DFT results

When orthorhombic GaAl2As3 (space group C222_1) is calculated with PET-OMat-S (machine-learned potential), the θD from the mean sound velocity is 360.0 K.
When Pb3Sn2Se4Te (space group R3m) is calculated with r²SCAN, the hole effective mass mh* harmonically averaged over directions is 0.121 m0.
When BaSrZn2O2S2 (space group P3m1) is calculated with LDA+U, the hole effective mass mh* harmonically averaged over directions is 0.623 m0.
We ran GGA-PBEsol on tetragonal GaAl4P5 (space group I-4m2) and found that its softest optical mode frequency at q = 0 (negative if unstable) is 86.35 cm^-1, its average ε∞ is 8.734, its direction-averaged n(0) is 2.955 and its extraordinary minus ordinary refractive index is -0.006.
We ran r²SCAN-L on tetragonal WPtCu (space group P4/nmm) (biaxial ε∥ = +2%, (110) plane) and found that its volume is 14.7 Å^3/atom.
When tetragonal AgGaO2 (space group I-42d) (uniaxially strained by +2.4% along [110]) is calculated with HSE, the theoretical band gap Eg is 1.65 eV. As measured, unstrained AgGaO2 (α, R-3m) has a band gap of 2.4 eV.
When tetragonal CdY2Ag (space group P4/mmm) is calculated with PET-MAD-S 1.6 (machine-learned potential), the arithmetic mean of the Voigt and Reuss shear moduli is 29.21 GPa, the modulus of elasticity (Hill average) is 75.98 GPa, the elastic tensor component C11 is 90.24 GPa, the elastic tensor component C12 is 49.30 GPa, the elastic tensor component C13 is 50.71 GPa and the elastic tensor component C33 is 89.79 GPa.
We ran GGA-PBEsol on hexagonal ZrTa2SiC2 (space group P6_3mc) and found that its elastic tensor component C33 is 348.2 GPa, its elastic tensor component C44 is 184.1 GPa, its Poisson's ratio (Hill) is 0.265, its longitudinal sound velocity vl (polycrystalline) is 6.157 km s⁻¹, its vt (polycrystal) is 3.483 km s⁻¹ and its θD from the mean sound velocity is 486.8 K.